{"formula": "CGeSi₁₄", "sg": "P-42m", "xc": "DFT-PBE", "VRH shear modulus G [GPa]": 66.26, "Hill-averaged Young's modulus [GPa]": 161.2, "C11 [GPa]": 163.4, "C12 [GPa]": 60.11, "C13 [GPa]": 61.35, "C33 [GPa]": 161.2}
{"formula": "ordered InSe₀.₅S₀.₅", "sg": "P6₃mc", "case": "at 4 GPa", "xc": "PBE+D3(BJ)", "remark": "without LO-TO splitting", "highest phonon wavenumber at q = 0 (without LO–TO splitting) [cm-1]": 293}
{"formula": "ordered ZnBr₁.₅I₀.₅", "sg": "P-6m2", "xc": "DFT (LDA)", "remark": "without LO-TO splitting", "highest phonon wavenumber at q = 0 (without LO–TO splitting) [cm-1]": 186}
{"formula": "Sn₃Ge₂C", "sg": "P3m1", "case": "(0001)-plane biaxial strain: -1.2%", "xc": "rev-vdW-DF2", "unit-cell parameter a [Å]": 3.494, "unit-cell parameter c [Å]": 13.00, "density [g/cc]": 6.201, "average nearest-neighbor distance [Å]": 2.372, "shortest Ge nearest-neighbour distance [Å]": 1.924, "distance from germanium to the furthest atom in its first coordination sphere [Å]": 2.785}
{"formula": "Ag₃CuNi₂Sn₂", "sg": "P-4m2", "case": "(001)-plane biaxial strain: -0.8%", "xc": "BLYP", "remark": "doubtful: it relaxed to a cell whose proportions differ from the given one's by over 8%", "density of electronic states g(E) within roughly 0.2 eV on either side of the Fermi level [states/eV per atom]": 0.540, "strain energy per atom [meV/atom]": 0.409, "mean in-plane normal stress in the tension-positive convention [GPa]": -0.223}
{"formula": "K₂ScBO₄", "sg": "F-43m", "xc": "DFT-PBEsol", "electron effective mass m* [m₀]": 0.46}
{"formula": "Cr3GaB4", "sg": "Pmmm", "case": "+3.6% biaxial strain in the (001) plane", "xc": "SevenNet-l3i5 (machine-learned potential)", "strain energy per atom [meV/atom]": 24.00, "mean in-plane normal stress in the tension-positive convention [GPa]": 11.84}
{"formula": "TiNbCo₂", "sg": "Pmm2", "xc": "DFT-PBE", "density [g/cc]": 7.827, "average nearest-neighbor distance [Å]": 2.519, "unit-cell parameter a [Å]": 2.788, "b lattice parameter [Å]": 4.243, "unit-cell parameter c [Å]": 4.639, "mean distance between the niobium site and the 14 closest atoms [Å]": 2.810}
{"formula": "FeNi₃B₂", "sg": "Fmm2", "case": "ε = +3% along [010], all other strain components zero", "xc": "DFT-PBEsol", "remark": "not the ground state", "average nearest-neighbor distance [Å]": 2.124, "shortest B nearest-neighbour distance [Å]": 2.084, "distance from boron to the furthest atom in its first coordination sphere [Å]": 2.172}
{"formula": "HgSO₄ (mercury(II) sulfate)", "sg": "F-43m", "xc": "DFT (r2SCAN)", "lowest zone-center optical phonon frequency (negative if imaginary) [cm-1]": -140.8}
{"formula": "W₅Mo", "sg": "Cmmm", "xc": "rev-vdW-DF2", "density of electronic states g(E) within roughly 0.2 eV on either side of the Fermi level [states/eV per atom]": 0.507}
{"formula": "Si₂CGe", "sg": "P3m1", "case": "-1.5% [0001] uniaxial strain", "xc": "DFT-PBE", "mean transverse strain ε_trans [%]": 0.677}
{"formula": "KCdF3", "sg": "Pm-3m", "case": "on the lattice of KZnF3", "xc": "hybrid DFT (HSE06)", "calculated E_g (direct) [eV]": 8.812}
{"formula": "monoclinic silver orthovanadate", "case": "(001)-plane biaxial strain: +3%", "xc": "DFT (r2SCAN)", "calculated E_g (direct) [eV]": 1.495}
{"formula": "LiAgF₂", "sg": "R-3m", "case": "-3% [1-100] uniaxial strain", "xc": "DFT (r2SCAN)", "electron effective mass m* [m₀]": 1.08}
{"formula": "GeCSn₆", "sg": "Cm", "xc": "PET-OMat-S (machine-learned potential)", "VRH shear modulus G [GPa]": 17.48, "Hill-averaged Young's modulus [GPa]": 46.00, "ν_VRH": 0.316, "longitudinal acoustic velocity (polycrystalline average) [km s⁻¹]": 3.391, "polycrystalline transverse sound velocity [km s⁻¹]": 1.760, "elastic Debye temperature θ_D [K]": 190.2}
{"formula": "ScAlN2", "sg": "P3m1", "xc": "DFT-PBEsol", "calculated band-gap energy [eV]": 3.22}
{"formula": "HfNi₆Si₆", "sg": "P6/mmm", "xc": "DFT-PBE", "total magnetic moment per atom [μB/atom]": 0.00}
{"formula": "MgSn₃Zn₂O₆", "sg": "P3m1", "xc": "vdW-DF-cx", "remark": "doubtful: it includes the strain energy of another functional's geometry", "heat of formation [eV/atom]": -1.46}
{"formula": "FePt₂Ni₄", "sg": "R-3m", "case": "(0001)-plane biaxial strain: -0.8%", "xc": "DFT-PBE", "density of electronic states g(E) within roughly 0.2 eV on either side of the Fermi level [states/eV per atom]": 1.347, "spin polarisation near the Fermi level [%]": -71.67, "largest atomic spin magnetic moment [μ_B]": 2.887, "strain energy per atom [meV/atom]": 2.084, "mean in-plane normal stress in the tension-positive convention [GPa]": -3.452}
{"formula": "Si2SSe3", "sg": "C2", "case": "on the lattice of Ge2SSe3", "xc": "DFT-PBEsol", "harmonic average of the effective mass of holes over crystal directions [m₀]": 1.051}
{"formula": "PbSnSSe", "sg": "Pmm2", "case": "-4.5% uniaxial strain along [001]", "xc": "DFT (LDA)", "volume [Å^3/atom]": 25.0}
{"formula": "Zr2GeSiO8", "sg": "I-4", "case": "-2.4% uniaxial strain along [110]", "xc": "DFT-PBE", "unit-cell parameter c [Å]": 10.73, "density [g/cc]": 5.507, "average nearest-neighbor distance [Å]": 1.790, "shortest O nearest-neighbour distance [Å]": 1.663, "distance from oxygen to the furthest atom in its first coordination sphere [Å]": 1.784, "mean transverse strain ε_trans [%]": 0.780}
{"formula": "TaSi₅C₆", "sg": "P3m1", "case": "+3% biaxial strain in (0001), no Poisson relaxation", "xc": "GFN1-xTB (tight binding)", "density of electronic states g(E) within roughly 0.4 eV on either side of the Fermi level [states/eV per atom]": 0.223, "strain energy per atom [meV/atom]": 29.13, "mean in-plane normal stress in the tension-positive convention [GPa]": 12.49}